First-principles data

Compound; Space group; System; Theory; Remark; Result
reaction Ir(hfac)(CO)2* → Ir(hfac)(CO)* + CO* on Ir(211) precovered with 5.5 CH3 per nm²; -; 1.82 nm² cell, hfac: hexafluoroacetylacetonate; harmonic transition-state theory on r2SCAN+rVV10//rev-vdW-DF2; "the same calculation in rev-vdW-DF2 missed its lab check on clean surfaces' barriers; the saddle has no imaginary mode on a rigid slab; may be too fast, as any rise to the separated fragments isn't counted"; "base-10 logarithm of the forward reaction rate constant in s⁻¹ at 200 °C 12.5; base-10 logarithm of the forward reaction rate constant in s⁻¹ at 300 °C 12.5; base-10 logarithm of the forward reaction rate constant in s⁻¹ at 400 °C 12.5; log10 of the probability of reaction per impinging gas molecule at 300 °C, provided the layer does not block it 0.0"
Si2H6 on Si-terminated NbSi2(10-12) with 3.9 preadsorbed N(CH3)2 per nm²; -; cell cross-section 1.53 nm^2; r2SCAN+rVV10//rev-vdW-DF2; "the same calculation in rev-vdW-DF2 missed its lab check on clean surfaces; the layer rearranges into a higher form than its reference, and a lower one may exist; an adsorbed state may be short-lived; it may split as it lands"; E_ads − E_ads(clean surface), positive if weaker 0.60 eV
amorphous multicomponent oxide with In, Ga and Zn cations in a mole ratio of 3:2:1; -; "O atom (bonded to 2 In and 1 Ga; 3.57 Å from the defect) at an O vacancy holding one H (charge +1; as H on metal; the missing O was bonded to 3 In; nearest metals In at 2.0 Å, In at 2.5 Å, In at 3.2 Å, In at 3.3 Å and Ga at 3.5 Å)"; LAK on r2SCAN geometries; "such values missed their lab check; a learned potential made the glass"; ¹⁷O quadrupolar coupling constant C_Q 3.75 MHz
2D PbSnSSe sheet with the SnS prototype structure, Sn and Se on the upper face and Pb and S on the lower face; -; polarization flipped uniformly across the cell, lattice held fixed, s = path length covering all atoms; r2SCAN+rVV10; not checked against measurements; "ferroelectric displacement of the metal ions along armchair at s = 0.05 Å 0.15 angstrom; ferroelectric displacement of the metal ions along armchair at s = 0.11 Å 0.11 angstrom; ferroelectric displacement of the metal ions along armchair at s = 0.17 Å 0.05 angstrom; ferroelectric displacement of the metal ions along armchair at s = 0.22 Å 0.01 angstrom; ferroelectric displacement of the metal ions along armchair at s = 0.24 Å 0.00 angstrom"
gas-phase protonolysis CuI + HN(CH3)2 → Cu(N(CH3)2) + HI; -; -; collision-limit rate theory on r2SCAN-D4//ωB97X-D3(BJ); "the same calculation in ωB97M-V missed its lab check on rates; no saddle was found, and the real rate may be far lower; the pair may be trapped as a complex"; "log10 k_∞ at 100 °C (upper limit, k_∞ in cm³ molecule⁻¹ s⁻¹) -33.5; log10 k_∞ at 200 °C (upper limit, k_∞ in cm³ molecule⁻¹ s⁻¹) -28.4; log10 k_∞ at 300 °C (upper limit, k_∞ in cm³ molecule⁻¹ s⁻¹) -25.1; log10 k_∞ at 400 °C (upper limit, k_∞ in cm³ molecule⁻¹ s⁻¹) -22.7"
transition state of the gas-phase protolysis TiCp(OH)2Cl + H2O → TiCp(OH)3 + HCl; -; singlet reaction channel; ωB97X-D3(BJ); -; "length of the Ti-Cl bond being cleaved 3.19 angstrom; Mayer bond order (MBO) of the Ti–Cl bond being broken 0.28; length of the H-O bond being cleaved 1.05 angstrom; Mayer bond order (MBO) of the H–O bond being broken 0.70; incipient Ti–O bond distance 2.06 angstrom; Mayer bond order of the incipient Ti···O bond 0.59"
wurtzite gallium mononitride; #186; N–P complex (N_i–P_N), q = 0, S = 1/2, approximate Cs symmetry; DD-PBE0 on HSE06 geometries; -; "total spin population on the Ga atoms 0.08 electrons; total spin population on the N atoms 0.33 electrons; total spin population on the P atoms 0.59 electrons"
amorphous In-Zn oxide (In:Zn = 2:1); -; O atom (bonded to 4 Zn at 1.91 to 2.01 Å), defect-free, quenched sample 8; LAK on r2SCAN geometries; "such values missed their lab check; a learned potential made the glass"; ¹⁷O quadrupolar coupling constant C_Q 2.31 MHz
amorphous SiO2 with one OH group per six Si atoms (Si36O75H6 model); -; reaction Si-O + HBr → Si-Br + H-O of one molecule with one Si-O bond, lowest identified by screening such bonds; r2SCAN on r2SCAN+rVV10 geometries; "the same calculation in r2SCAN+rVV10 missed its lab check on reaction energies; the glass is a bond-switching model"; energy of the product minus that of the free molecule plus the empty glass 0.20 eV
polar orthorhombic (Pca21) ZrO2; -; biaxial strain +1% in the (101) film plane, domain-wall-free polarization switching through the t-phase; LDA; not checked against measurements; "energy barrier to polarisation reversal, ΔE_b 34.5 meV per formula unit; P_s = ΔP/2 along the c axis 53.8 μC/cm²"
wurtzite AlN; P63mc; C on N's site next to O on N's site, charge -1, spin 1/2, about Cs symmetry, nucleus: Al with 4 N at 1.86 to 1.91 Å, 3.11 Å from the atom with the most spin, mean of 2 alike; DD-PBE0 on HSE06 geometries; "this charge is never the stable one; the isotropic part lacks core polarization"; "isotropic ²⁷Al HFCC 27.9 MHz; ²⁷Al dipolar hyperfine coupling b (A_∥ = a_iso + 2b) 1.58 MHz"
interstitial H near the GeO2/Ge(110) interface; -; 1.8 Å inside a-GeO2 from interface 2, O coordination number 1 (q = +1) and 1 (q = -1); TASK; "one site in one model; the H stays a proton, with its electrons on the stack's own atoms; its depth differs with its charge; the same calculation in HSE06 missed its lab check"; +1/-1 trap level above the germanium valence band edge 0.49 eV
transition state of the gas-phase silylation Cu(dmap)2 + SiHCl3 → Cu(SiCl3)(dmap) + Hdmap; -; "doublet path, step 1 of 2; Hdmap: 1-dimethylamino-2-propanol, dmap: 1-dimethylamino-2-propoxide"; ωB97X-D3(BJ); -; "Cu–O separation for the bond that undergoes scission in the reaction 1.97 angstrom; MBO(Cu–O) for the bond broken during the reaction 0.97; H–Si separation for the bond that undergoes scission in the reaction 1.75 angstrom; MBO(H–Si) for the bond broken during the reaction 0.70; Cu–Si distance (bond formed in the reaction) 3.53 angstrom; Cu-Si Mayer bond order (bond formed by the reaction) 0.03"
gaseous FeI(CO)3; -; name: tricarbonyliodoiron; G0W0@ωB97X-D3(BJ)//ωB97X-D3(BJ); "not checked against measurements; a ground state's spin is unsure"; "vertical ionization energy from occupied level 13 (counted from the HOMO, degenerate levels as one) 10.4 eV; vertical ionization energy from occupied level 14 (counted from the HOMO, degenerate levels as one) 15.3 eV; vertical ionization energy from occupied level 15 (counted from the HOMO, degenerate levels as one) 15.5 eV; vertical ionization energy from occupied level 16 (counted from the HOMO, degenerate levels as one) 16.6 eV; vertical ionization energy from occupied level 17 (counted from the HOMO, degenerate levels as one) 16.9 eV; vertical ionization energy from occupied level 18 (counted from the HOMO, degenerate levels as one) 17.2 eV"
acetylacetone (enol) adsorbed on α-cristobalite SiO2(101) with 4.9 Cl per nm²; -; not dissociated, surface concentration 0.61E14 cm-2; r2SCAN+rVV10; -; "shortest nonbonded distance from H of the adsorbed species to O of the substrate surface 2.47 angstrom; maximum adsorption-induced O–H bond length change -0.017 angstrom"
2×1-reconstructed Ge(001), otherwise Cl-terminated; -; "reaction GeCl2(g) → GeCl2* (addition to dangling bonds; the Ge atom bridges the two sites) at the two atoms of one dimer (bare Ge and bare Ge), periodic surface cell, 2.56 nm²"; rev-vdW-DF2//r2SCAN+rVV10; not checked against measurements; product energy referenced to the separated reactants -0.66 eV
ZB gallium monoarsenide; -; Ir interstitial, minimum-energy configuration at every charge state; r2SCAN; the spin is unsure; "lowest principal elastic dipole moment at charge +1 and E_F = E_v (positive sign: defect expands the lattice) 4.7 eV; intermediate principal value of the elastic dipole tensor (positive = expansive) for charge state +1, Fermi level at the VBM 7.4 eV; highest principal component of the elastic dipole tensor, P_max (charge state +1, Fermi level at the valence band maximum, positive for expansion of the host) 15.2 eV"
fluorinated bixbyite Y2O3(111), with 3.1 bridging F per nm²; -; "surface O atom (bonded to H and 3 Y; 0.5 Å below the adsorbate-free surface's top heavy atom) beside reacted HCOOH (split into CHO2 (on Y) and H (on O)), coverage 0.52 per nm²"; HSE06 ΔSCF on r2SCAN+rVV10 geometries; "its lab check passed, but had no case like this; other products may be lower"; "O 1s BE (vs. E_vac of the adsorbate-free surface, one-point calibration to experiment) 536.66 eV; E_B(O 1s) − E_B(substrate O 1s) 2.74 eV"
bare (110)-oriented RuAl surface; -; ordered monolayer of the alcohol C12H26O (R-OH → RO* + ½ H2, R = dodecyl), 3.99 molecules per square nanometre, with 1 in the computational cell; optB88-vdW on rev-vdW-DF2 geometries; "not checked against measurements; r2SCAN+rVV10's magnetism here may be an artefact; noisy by about 0.05 eV"; work function Φ of the uncoated substrate 4.91 eV
(110) CuCl surface; -; ligand transfer Cl* + Al(CH3)3 → CH3* + AlCl(CH3)2, which hands CH3 to a top Cu atom (originally bonded to 3 Cl), 1.60 nm^2 surface supercell; rev-vdW-DF2//r2SCAN+rVV10; "not checked against measurements; the whole slab distorted, so it may not be the real surface"; "pre-reaction adsorption energy, negative for a bound state -0.58 eV; energy of the separated products relative to the separated reactants, in the most stable surface configuration found -0.13 eV"
splitting by HF2⁻ dissolved in water of the Si-Si bond between adjacent SiH2 units of the ring SiH2(SiH2)5 (a cluster standing in for amorphous silicon); -; microsolvated by 3 extra waters, 1 mol/L etchant, associative route; PBE0-D3(BJ)/SMD//B3LYP-D4; this method missed its lab check; "effective activation Gibbs energy at 25 °C (maximum rise above the lowest preceding minimum, reactants included) 107.0 kJ/mol; lg(k/s⁻¹) per bond from Eyring theory at 25 °C and c(etchant) = 1 mol/L -6.0"
reaction Ru(CH2CHCHCH2)(PhEt)* → Ru(cyclo[C(CH2CH2)CHCHCHCHCH])(CH2CHCHCH2)* + H* on Ru(10-15) precovered with 5.9 O per nm²; -; 1.69 nm² cell, PhEt: ethylbenzene; r2SCAN+rVV10//rev-vdW-DF2; "the same calculation in rev-vdW-DF2 missed its lab check on clean surfaces' barriers; the layer rearranges into a higher form than its reference, and a lower one may exist; the search may have missed a lower arrangement of the layer"; "forward barrier E_a,fwd, referenced to the adsorbed reactant 0.60 eV; transition-state energy referenced to the vapour-phase reactant -2.72 eV"
AbC/BcA-stacked SnSSe over SnS2 (Se, Sn and S planes from the bottom up); -; bottom-up stacking notation, uppercase anions, strained into a commensurate 1×1 cell; rev-vdW-DF2; not checked against measurements; "VB edge position relative to E_vac on the upper side -6.386 eV; E_C − E_vac,top -5.939 eV"
amorphous In-Zn oxide (In:Zn = 1:5); -; "O atom (bonded to 1 In and 3 Zn; 2.85 Å from the defect) at an O vacancy (charge 0; the missing O was bonded to 4 Zn; nearest metals Zn at 1.7 Å, Zn at 1.8 Å, Zn at 1.9 Å, Zn at 2.1 Å and Zn at 3.2 Å)"; r2SCAN; "not checked against measurements; a learned potential made the glass; it may ionize in a larger cell; with the core hole its sign may differ"; "O 1s binding energy shift in the initial-state approximation, relative to the O mean in the pristine film 0.20 eV; initial-state ΔBE(O 1s) vs. the same atom without the defect 0.14 eV"